TiTa4W [C2/m] | r2SCAN | unscreened plasma frequency: 5.22 eV | √⟨v_F²⟩: 4.00 ×10⁵ m/s | electrical resistivity times electron MFP: 7.82 ×10⁻¹⁶ Ω m² | minimum plasma energy ħω_p: 4.96 eV | largest principal plasma frequency: 5.60 eV | ρ × λ (best axis): 7.03 ×10⁻¹⁶ Ω m²
MgHfRuIr [F-43m] | r2SCAN | unscreened plasma frequency: 5.86 eV | √⟨v_F²⟩: 6.02 ×10⁵ m/s | electrical resistivity times electron MFP: 9.09 ×10⁻¹⁶ Ω m²